Within DD-PBE0 on HSE06 geometries, P incorporated on the C sublattice adjacent to vanadium incorporated on the Si sublattice in 4H-silicon carbide (4H polytype, charge +1, spin 1/2, on the quasi-cubic site of C and the quasi-cubic site of Si, about Cs symmetry, nucleus: V with 4 C at 1.89 to 2.40 Å, 1 P at 2.31 Å and 1 Si at 2.63 Å, part of the defect and with the most spin) (remark: not checked against measurements) is found to have a quadrupole coupling eQVzz/h of ⁵¹V of 5.36 MHz.

Within HSE06, vanadium incorporated on the Ga sublattice in ZB gallium(III) arsenide (charge 0, spin 1, about Td symmetry, nucleus: V with 4 As at 2.47 Å, part of the defect and with the most spin) (remark: not checked against measurements) is found to have a quadrupole coupling eQVzz/h of ⁵¹V of 0.00 MHz.